Calculated properties

- methyl-functionalized amorphous SiO₂ (model of SiOCH) with 2.8 Si-CH₃/nm² and 1.4 OH/nm², reaction O-H* + SiH3(NSi2H6) → O-SiH2(NSi2H6)* + H2, surface cell area 1.45 nm²: rev-vdW-DF2//r²SCAN+rVV10 (remark: r2SCAN+rVV10 missed its lab check on barriers; one patch of a glass that a learned potential made; the slab may have a lower form) activation barrier (from the adsorbed state) 1.46 eV, transition-state energy (relative to the separated reactants) 0.93 eV
- H-terminated Si(001)-(2×1) except at the reaction site, reaction SiH3* + H* → SiH2* + H2(g) (elimination from an adsorbed fragment; the group's H leaves with the other site's H, and its Si atom bonds to that site) at neighbouring atoms of two dimers in one row (Ge-SiH3 and Ge-H), 2.36 nm² supercell: r²SCAN+rVV10 (remark: not checked against measurements) activation barrier 2.45 eV, reverse barrier (from the adsorbed products) 1.43 eV
- amorphous HfO₂ surface with an OH density of 6.7 nm⁻², reaction O-H* + MoO2Cl2 → O-MoO2Cl* + HCl (first ligand exchange), 1.19 nm² supercell: r²SCAN+rVV10 (remark: this method missed its lab check on barriers; one patch of a glass that a learned potential made; the saddle may be that of another motion) activation barrier (from the adsorbed state) 1.12 eV, transition-state energy (relative to the separated reactants) -0.81 eV
- Ge(111) terminated by one H atom per outermost Ge atom, reaction Ge-H* + MoO2Cl2 → Ge-MoO2Cl* + HCl (ligand exchange on a hydrogen-ended surface), 1.25 nm² supercell: HSE06-D3(BJ)//r²SCAN+rVV10 (remark: not checked against measurements) activation barrier (from the adsorbed state) 1.14 eV, transition-state energy (relative to the separated reactants) 0.62 eV, reverse barrier (from the adsorbed products) 0.56 eV, overall barrier (largest rise from any state to a later one, desorption included) 1.14 eV